Calculated properties

PET-OMat-S (machine-learned potential) predicts that Sr6Ru2ZnO12 in C2/m (+1.5% biaxial strain in the (001) plane) has a volume of 14.6 Å3/atom.

HSE06@PBE gives an ultrathin sheet of MoSSe (in-plane strain: +3%, biaxial) a calculated lowest direct band-gap energy E_dir of 1.687 eV.

PET-OMat-S (machine-learned potential) gives cubic PbTiO₃ (lattice parameters set to BaTiO₃ values) a Hill-averaged shear modulus GH of 77.55 GPa, a Young's modulus E in the Hill approximation of 196.2 GPa, a C11 of 222.8 GPa, a C12 of 96.98 GPa, a C44 of 89.21 GPa and a Poisson's ratio (Voigt–Reuss–Hill average) of 0.265. As measured, unstrained PbTiO3 (P4mm) has a Young's modulus of 81 GPa (298 K). As measured, unstrained PbTiO3 (cubic paraelectric, Pm-3m) has a C11 of 234 GPa (783 K) and a C44 of 62 GPa (783 K). As measured, unstrained PbTiO3 (phase not stated) has a Poisson's ratio of 0.2 (approximate, ceramic with PbTiO3 main phase).

DFT-PBE gives tetragonal intermetallic MnFePd in I4mm a mass density of 9.189 g cm⁻³, a mean nearest-neighbor separation of 2.575 Å, a lattice parameter a of 2.647 Å, a unit-cell edge length c of 11.20 Å and an average distance from the Pd site to its 12 nearest neighbors of 2.681 Å.

DFT-PBE predicts that rhombohedral ordered Sc₀.₅Al₀.₅N in R3̄m (+1% (101̄0) biaxial strain) (remark: doubtful) has a conduction-band effective mass of 0.37 mₑ.

SevenNet-0 (machine-learned potential) gives trigonal hafnium zirconium titanium nitride (HfZr₂Ti₃N₆) in P3m1 a compression modulus of 268 GPa.

DFT (LDA) predicts that tetragonal intermetallic Ta₃Mo in P4/mmm (-0.75% (001) biaxial strain) has a density of states N(E) averaged over approximately EF ± 0.2 eV of 1.082 states/eV per atom, a ΔE vs. the undeformed cell of 1.966 meV/atom and a half-trace of the in-plane stress tensor (compression negative) of -2.576 GPa.

DFT-r2SCAN gives tetragonal NaLaHfSnO₆ in I4̄ (uniaxial strain ∥ [110]: -0.8%) a lattice parameter a of 5.625 Å, a unit-cell edge length c of 8.200 Å, a mass density of 7.106 g cm⁻³, a mean nearest-neighbor separation of 2.145 Å, a distance from lanthanum to the closest atom in its first coordination shell of 2.464 Å and a longest La–X distance (X = first-shell neighbor) of 2.464 Å.

DFT-PBEsol gives tetragonal hafnium niobium oxide (HfNbO₄) in P4̄m2 (lattice parameters set to HfTiO₄ values) a mean nearest-neighbor separation of 2.033 Å and an average distance from the Nb site to its 4 nearest neighbors of 2.019 Å.

PBE0@PBE predicts that tetragonal ordered Hf₀.₇₅Zr₀.₂₅O₂ in P4̄m2 has a calculated lowest direct band-gap energy E_dir of 7.052 eV.

DFT-r2SCAN predicts that trigonal cadmium zinc telluride (Cd₂ZnTe₃) in P3m1 has a Hill-averaged shear modulus GH of 16.78 GPa, a Young's modulus E in the Hill approximation of 44.52 GPa, a C11 of 67.48 GPa, a C12 of 30.39 GPa and a C13 of 27.85 GPa.

DFT (LDA) predicts that Na2Si2O5 in P4/mmm (+1% biaxial strain in the (100) plane, other dimensions held) has a ΔE vs. the undeformed cell of 1.464 meV/atom and a half-trace of the in-plane stress tensor (compression negative) of 2.477 GPa.